Simulation summary

1. cubic Al₄AsP₃ (P4̄3m): DFT (PBE) hardness (Vickers, empirical estimate) 6.837 GPa, polycrystalline P-wave velocity 7.228 km/s, isotropic aggregate VS 4.123 km/s, elastic Debye temperature θD 490.7 K